DFT results

When a Zn atom (bonded to 6 O at 1.95 to 2.27 Å) in amorphous InGaZnO₄ (defect-free quenched configuration #7) is calculated with DFT-r2SCAN (remark: such values missed their lab check; a learned potential made the glass), the ⁶⁷Zn NMR quadrupolar coupling parameter C_Q is -18.8 MHz and the electric field gradient asymmetry parameter is 0.51.